First-principles data

1. CsH2PO4 (P21/m): HSE theoretical width of the largest electronic gap close to EF 7.105 eV, theoretical E_gap (HOMO-LUMO) 7.105 eV
2. alpha-Si3N4 (P31c, no. 159), substitutional Ga impurity at the Si site (site 1 of 2), 1 in 12: rSCAN (remark: doubtful: it includes the strain energy of another functional's geometry) ΔE_sub 4.05 eV
3. Mo3ReSb2S4 (Pm, no. 6): GGA-PBE electronic DOS in a window of about ±0.4 eV centered on the Fermi energy 0.335 states/eV per atom, mixing energy relative to Mo2SbS2 and Re2SbS2 in the P21/m structure -12.57 meV atom⁻¹
4. K2ClBr (R-3m), (11-20) surface, 4.5 Å film: PBE+D3(BJ) CBM depth below vacuum 1.58 eV